Task: estimate the DFT-PBEsol result for Sc3Ni2Hg intermetallic [No. 123].
Answer: density of states within about 0.2 eV of the Fermi energy 0.728 states/eV per atom